| crystal | symmetry | functional | bulk modulus K [GPa] |
|---|---|---|---|
| NiBiAgF6 | P-31c | r2SCAN+U | 47 |
| GaIn8Pt3 | Pm-3m | r2SCAN | 89 |
| C2H3KN8O2 | P-1 | r2SCAN+rVV10 | 26 |
| GaZn2Ca3 | P-3m1 | r2SCAN | 39 |
| potassium dithionate (K2S2O6) | P321 | r2SCAN | 15 |
| K8(H6TeO6)(P8O24)·2H2O | P-1 | r2SCAN | 29 |
| Mn4Cu3AgO12 | Im-3 | r2SCAN+U | 208 |
| Co3Rb2S4 | Ibam | r2SCAN | 34 |
| PtFe2Ge | P4/mmm | r2SCAN | 170 |
| Co3NiAs12 | R-3 | r2SCAN | 117 |
| SnPt2Pd6 | C2/m | r2SCAN | 194 |
| C6H6CoNO3P | P-1 | r2SCAN+rVV10 | 20 |
| Ga5InAg | P4/mmm | r2SCAN | 55 |
| V2Ru5P | Pbam | r2SCAN | 291 |
| ordered Sr0.75Ca0.25 | P4/mmm | r2SCAN | 13 |
| Ca5Ge3O | I4/mcm | r2SCAN | 42 |